DFT results

amorphous HfO2 with 6.7 OH per nm², then modified (added HF: 6.7 per nm²), recoil ejection of H2O from the surface, 0 K, 1.19 nm² cell, kick of H₂O as one unit along the outward surface normal, not covalently bound, H outermost / RPBE on r2SCAN geometries (remark: not checked against measurements; a learned potential made the glass) / frozen-atom removal energy (to take neutral H2O far away with every atom frozen): 0.67 eV
Pd (Fm3̄m), under (111)[1̄1̄2] shear, all other stress components relaxed / r2SCAN meta-GGA (remark: a lower, probably false magnetic state was set aside; past the first instability in r2SCAN) / strain energy (at 23.6% shear strain): 82.2 meV/atom / strain energy (at 24.5% shear strain): 87.4 meV/atom / strain energy (at 25.4% shear strain): 92.8 meV/atom / strain energy (at 26.2% shear strain): 98.0 meV/atom / strain energy (at 28% shear strain): 108.7 meV/atom / strain energy (at 31.5% shear strain): 129.5 meV/atom
gaseous SiHCl2SiBr3 / ωB97X-D3(BJ) / dipole moment: 0.79 D
amorphous In2O3, In atom (bonded to 5 O at 2.08 to 2.20 Å), defect-free, quenched sample 6 / HSE06 on r2SCAN geometries (remark: such values missed their lab check, which had only other elements; a learned potential made the glass) / quadrupole coupling C_Q of ¹¹⁵In: 275 MHz
unfunctionalized TiN(100), ordered monolayer of the sulfonic acid C6H6O3S (R-SO3H → RSO3* + ½ H2, R = phenyl), packing density 3.74 molecules/nm², 1 per supercell / BEEF-vdW on rev-vdW-DF2 geometries (remark: this kind of calculation missed its lab check; such changes were mostly too negative) / change in work function on coating: 0.59 eV
alpha-quartz SiO₂ (P3₂21), interstitial Li neighboring C substituting for O, spin magnetic moments of 1 and 2 μB in charge states +2 and +1, respectively, metastable in charge state +1 / HISS (remark: one charge is never the lowest (negative U); the pair isn't bound at some charges; such values missed their lab check) / vertical photoionization energy (electron release from charge +1): 6.63 eV / vertical emission energy if radiative (hole capture at charge +1): 2.34 eV
gas-phase oxidative-addition pathway from Ru(CH₂CHCH₂)₂ + N₂H₄ to Ru(CH₂CHCH₂)₂(NH₂)₂ / PBE0-D3(BJ)//ωB97X-D3(BJ) (remark: the same calculation in ωB97M-V missed its lab check on transition metals' reaction enthalpies) / reaction enthalpy at 298 K: -167.7 kJ/mol
gallium arsenide (GaAs), vacancy on the Ga sublattice neighboring B substituting for Ga, charge -1, spin 1, about Cs symmetry, nucleus: As with 1 B at 2.12 Å and 2 Ga at 2.50 Å, with the most spin / HSE06 hybrid DFT / quadrupole coupling eQVzz/h of ⁷⁵As: 44.8 MHz / field-gradient asymmetry η: 0.25 / net spin on the atom (in its Voronoi cell): 0.411 electrons / net s spin on the atom (in its PAW sphere): 0.018 electrons / net p spin on the atom (in its PAW sphere): 0.210 electrons
amorphous GaZnO_x (Ga/Zn = 2/1), O atom (bonded to 1 Ga and 2 Zn at 1.86 to 2.00 Å), non-defective cell, melt-quench realization 7 / HSE06 on r2SCAN geometries (remark: such values missed their lab check; a learned potential made the glass) / quadrupole coupling C_Q of ¹⁷O: -3.53 MHz
Si₂N₂O (Cmc2₁), P substituting for Si neighboring B substituting for Si, charge -1, spin 1/2, about C1 symmetry, nucleus: Si with 1 O at 1.63 Å and 3 N at 1.71 to 1.73 Å, 4.65 Å from the atom with the most spin / PBEsol on HSE06 geometries (remark: this charge is never the stable one; the isotropic part lacks core polarization) / isotropic ²⁹Si hyperfine coupling a: -17.0 MHz / axial ²⁹Si hyperfine coupling b (A∥ = a + 2b): -1.48 MHz
beta-Ga2O3 (C2/m), Zr on Ga's site next to a vacancy of Ga, charge -2, on the Ga site with 4 O at 1.84 to 1.87 Å, atom: Zr with 6 O at 2.05 to 2.09 Å, part of the defect / HSE06 ΔSCF on r2SCAN geometries (remark: such values missed their lab check, which had only other elements) / core-level Zr 3d binding-energy shift (relative to Zr on Ga's site at charge +1): -1.76 eV
gaseous NiH(dmap), dmap: 1-dimethylamino-2-propoxide / ωB97M-V//ωB97X-D3(BJ) (remark: the singlet is spin-contaminated, so the true gap may be twice this) / energy of the singlet relative to the triplet: 30.2 kJ/mol